Simulation summary

Formula & Space group & Theory & Result \\
\hline
In2UBr4Cl2 & #12 & r²SCAN+U & electron occupation of the 4p subshell per bromine atom 5.3; occupied Br 4p band centre relative to the VBM -2.06 eV; electron occupation of the 3p subshell per chlorine atom 5.3; occupied Cl 3p band centre relative to the VBM -2.56 eV \\
C14H14N8S4 & #14 & r²SCAN+rVV10 & electron occupation of the 3p subshell per sulfur atom 4.1; occupied S 3p band centre relative to the VBM -2.70 eV \\
Ti3TaNi2 & #123 & r2SCAN & electron occupation of the 3d subshell per titanium atom 2.9; barycentre of the filled part of the Ti 3d band referenced to the Fermi energy -2.05 eV; electron occupation of the 5d subshell per tantalum atom 4.1; barycentre of the filled part of the Ta 5d band referenced to the Fermi energy -1.97 eV; electron occupation of the 3d subshell per nickel atom 8.8; barycentre of the filled part of the Ni 3d band referenced to the Fermi energy -2.55 eV \\
Zr2Cu2Ga3 & Cmcm & r2SCAN & electron occupation of the 4p subshell per gallium atom 2.6; barycentre of the filled part of the Ga 4p band referenced to the Fermi energy -2.83 eV \\
Ta4InGeC2 & #187 & r2SCAN & electron occupation of the 5d subshell per tantalum atom 3.9; barycentre of the filled part of the Ta 5d band referenced to the Fermi energy -3.62 eV; electron occupation of the 5s subshell per indium atom 1.1; barycentre of the filled part of the In 5s band referenced to the Fermi energy -6.34 eV; electron occupation of the 5p subshell per indium atom 2.2; barycentre of the filled part of the In 5p band referenced to the Fermi energy -3.68 eV \\
RhCu & Pmmn & r2SCAN & electron occupation of the 4d subshell per rhodium atom 8.3; barycentre of the filled part of the Rh 4d band referenced to the Fermi energy -2.82 eV; electron occupation of the 3d subshell per copper atom 9.7; barycentre of the filled part of the Cu 3d band referenced to the Fermi energy -2.63 eV \\
Zr2TaGe2 & #127 & r2SCAN & electron occupation of the 4p subshell per germanium atom 3.0; barycentre of the filled part of the Ge 4p band referenced to the Fermi energy -3.30 eV \\
BaGa4O7 & #15 & r2SCAN & electron occupation of the 2p subshell per oxygen atom 5.0; occupied O 2p band centre relative to the VBM -2.22 eV \\
TaV2Se2S4 & P3m1 & r²SCAN+rVV10 & electron occupation of the 5d subshell per tantalum atom 4.0; electron occupation of the 3d subshell per vanadium atom 3.7; barycentre of the filled part of the V 3d band referenced to the Fermi energy -2.71 eV; electron occupation of the 4p subshell per selenium atom 4.3; barycentre of the filled part of the Se 4p band referenced to the Fermi energy -3.07 eV; electron occupation of the 3p subshell per sulfur atom 4.4 \\
TmNiGe & #62 & r2SCAN & electron occupation of the 5d subshell per thulium atom 2.2; barycentre of the filled part of the Tm 5d band referenced to the Fermi energy -2.81 eV; electron occupation of the 3d subshell per nickel atom 8.8; barycentre of the filled part of the Ni 3d band referenced to the Fermi energy -1.92 eV; electron occupation of the 4s subshell per germanium atom 1.3; barycentre of the filled part of the Ge 4s band referenced to the Fermi energy -9.08 eV \\
C8H12CuN6O6 & #2 & r²SCAN+rVV10 & electron occupation of the 2p subshell per nitrogen atom 3.5; occupied N 2p band centre relative to the VBM -5.00 eV; electron occupation of the 1s subshell per hydrogen atom 0.5; occupied H 1s band centre relative to the VBM -6.66 eV \\
InAl5 & C2/m & r2SCAN & electron occupation of the 5s subshell per indium atom 1.1; barycentre of the filled part of the In 5s band referenced to the Fermi energy -5.34 eV; electron occupation of the 5p subshell per indium atom 2.0; barycentre of the filled part of the In 5p band referenced to the Fermi energy -4.40 eV; electron occupation of the 3p subshell per aluminum atom 2.0; barycentre of the filled part of the Al 3p band referenced to the Fermi energy -4.40 eV \\